DFT results

formula & system & functional & remark & interatomic distance from the attacked Si center to the leaving-group C [angstrom] & Si–O_mol distance at the attacked Si [angstrom] & distance between the O of the molecule and the transferred H [angstrom] & r(leaving C···transferred H) [angstrom] \\
\hline
hydrogenated amorphous silicon carbonitride (SiCN:H) with 39% H (modelled as Si36N22C28H54) & reaction Si-CH3 + CH3OH → Si-OCH3 + CH4 of one molecule with one Si-CH3 bond, at one 1.87 Å bond picked as typical, with the attacked Si bonded to 1 H and 3 C, and the leaving C to 3 H and 1 Si at angles of 105°, 113° and 114° to the bond, with the molecule beside it, before it reacts & r²SCAN+rVV10 & the glass is a bond-switching model & 1.87 & 5.49 & 0.98 & 5.02 \\